DFT results

At the vdW-DF level, the (100) surface of Nb2Co2In (P4/mbm) (7.0 Å film) shows an electronic DOS in a window of about ±0.2 eV centered on the Fermi energy of 0.984 states/eV per atom.
At the r2SCAN meta-GGA level, Cr (Im-3m) shows an a-axis length of 2.830 Å. In experiments on it, a = 2.884 Å (bcc, X-ray diffraction).
According to DFT-LDA, the (100) facet of OsSbTe (P2₁/c) (12.1 Å film) has an ionization potential of 4.9 eV.
At the r²SCAN+D4 level, the (100) surface of SrIn2I4 (C2/m) (12.2 Å film) shows a calculated minimum direct band gap of 2.845 eV.
According to HSEsol, the (112̄0) facet of SrRhZnIn intermetallic (R3m) (4.4 Å film) has a vacuum work function of 3.1 eV.
According to DFT (PBEsol), MgHg2Te3 (Imm2) has a mean atomic volume of 34 Å3/atom.
At the r2SCAN meta-GGA level, the (010) surface of BaAg2AlSe4 (I222) (10.7 Å film) shows an E_surf of 0.4 J/m².
According to r2SCAN meta-GGA, V_P× (site 3 of 8) in ordered In₀.₂₅Ga₀.₆₂₅Al₀.₁₂₅P (P3m1) (48-atom cell) has a M_tot per cell of 1 Bohr magnetons and a highest spin magnetic moment among all atomic sites of 0.161 Bohr magnetons.